Calculated properties

* DyThNi<sub>4</sub> (space group Pmmm): r2SCAN formation energy per atom -0.37 eV atom⁻¹
* Al<sub>2</sub>TeSe<sub>2</sub> (space group Cmc2<sub>1</sub>): optB88-vdW formation energy per atom -0.73 eV atom⁻¹
* TiVSiO<sub>6</sub> (space group P4<sub>2</sub>nm): r2SCAN+U formation energy per atom -2.88 eV atom⁻¹
* Ge<sub>3</sub>Te<sub>2</sub>S<sub>6</sub> (space group Cccm): r2SCAN+rVV10 formation energy per atom -0.25 eV atom⁻¹
* CdInSeI (space group R3m): r2SCAN+rVV10 formation energy per atom -0.50 eV atom⁻¹
* Al2SeS2 (space group P3m1): HSE06+D3 formation energy per atom -1.13 eV atom⁻¹
* AlAs<sub>7</sub> (space group P2<sub>1</sub>3): r2SCAN+rVV10 formation energy per atom 0.02 eV atom⁻¹
* Li2VHO2 (space group P-3m1): r2SCAN formation energy per atom -1.86 eV atom⁻¹
* Sm<sub>3</sub>Pd<sub>8</sub>Sb<sub>4</sub> (space group Fm-3m): r2SCAN formation energy per atom -0.89 eV atom⁻¹
* Ta2VO6 (space group P42/mnm): HSEsol formation energy per atom -2.95 eV atom⁻¹
* K<sub>2</sub>C<sub>8</sub>Br (space group R-3m): r2SCAN formation energy per atom -0.40 eV atom⁻¹
* Ta<sub>3</sub>W<sub>2</sub> (space group I4/mmm): r2SCAN+rVV10 formation energy per atom -0.09 eV atom⁻¹